Calculations on RuO4/Si(100)-(2×1)-Cl (one Cl bonded to each dimer atom) (coverage 0.85 per nm², reacted: split into Ru (on Si) and 4 × O (on Si), 4 Ru-O bonds opened) with RPBE-D3//r2SCAN+rVV10 (remark: not checked against measurements; other products may be lower) yield an energy change on reactive adsorption of the gas-phase molecule (negative if exothermic) of -4.79 eV.
With r2SCAN+rVV10 on rescaled rev-vdW-DF2 geometries, we obtain for Ru in place of one Si atom 2.6 Å below the Si-terminated MnP-type RhSi(011) surface (axes b < a < c) (remark: the same calculation in rev-vdW-DF2 missed its lab check on pure metals) a substitutional energy of Ru at the Si site (μ_Ru and μ_Si from the pure solids) of 3.93 eV and a segregation energy relative to the equivalent site 4.2 Å below the surface (negative if this site is favored) of -0.23 eV.
Calculations on the gas-phase dissociative electron attachment e⁻ + ZnF(acac) → ZnF + acac⁻ (acac: acetylacetonato) with ωB97M-V//ωB97X-D3(BJ) (remark: not checked against measurements) yield a thermochemical reaction threshold ΔE(0 K) of 1.36 eV.
Calculations on an N atom (bonded to 2 C and Hf) of intact adsorbed Hf(NEtMe)4 on hydroxylated (-111) face of monoclinic-phase HfO2 bearing 2.3 terminal and 2.3 bridging OH groups per square nanometer (at a coverage of 0.76/nm²) with r2SCAN ΔSCF on r2SCAN+rVV10 geometries (remark: not checked against measurements) yield a N 1s core-level shift relative to N bonded to 2 C and one Hf in gas-phase Hf(NEtMe)4 of -0.44 eV, a N 1s core-level shift in the initial-state approximation, referenced to N bonded to 2 C and one Hf in the free Hf(NEtMe)4 molecule of 0.50 eV and a N 1s final-state shift vs. N bonded to 2 C and Hf in TEMAHf vapor of -0.94 eV.